Computed values

At the DFT (LDA) level, the (100) Sr$_2$ZnPBi surface (#36) (8.8 Å thick film) shows an electron affinity (EA) of 3.21 eV.

According to HISS, a neutral O interstitial (O$_{\mathrm{i}}$) in Ir$_2$CoNiAl$_4$ (#123) (32 atoms per supercell) has an electronic density of states near the Fermi level (within about 0.4 eV) of 0.188 states/eV per atom, a spin polarisation near the Fermi level of 13.19 %, a total magnetic moment per cell of 5.087 Bohr magnetons and a maximum site-projected spin moment of 1.504 Bohr magnetons.

According to r²SCAN+SOC, La incorporated on the Ba sublattice (LaBa) in BaPt$_2$Zn$_2$ (#139) (substituted fraction x = 1/5) has a substitutional energy of -0.90 eV.

According to r²SCAN+rVV10, a neutral Ag-on-Ca antisite in CaAgAl6 (P4/mmm) (32-atom cell) has an electronic density of states near the Fermi level (within about 0.4 eV) of 0.272 states/eV per atom.

According to DFT-HSE06, a neutral Li vacancy in LiLaGe2 (Pnma) (32-atom cell, from the pure elements) (remark: doubtful: it includes the strain energy of another functional's geometry) has a ΔE$_f$ of 1.22 eV.

According to HSEsol, HfZr$_2$N (#36) has a calculated band-gap energy of 0.00 eV.

According to DFT-PBEsol, a slab model of the (11$\bar{2}$0) surface of IrCu$_3$Al$_6$ (~8 Å thick, outermost Al replaced by Ti) has a WF of 3.97 eV.

At the DD-PBE0 level, Ta incorporated on the Zr sublattice (TaZr) in Ba$_2$ZrTiO$_6$ (#99) (substituted fraction x = 1/4) (remark: doubtful: the run may have ended in a false, metastable or unconverged electronic or spin state) shows a total magnetic moment per cell of 0.250 Bohr magnetons and a maximum site-projected spin moment of 0.032 Bohr magnetons.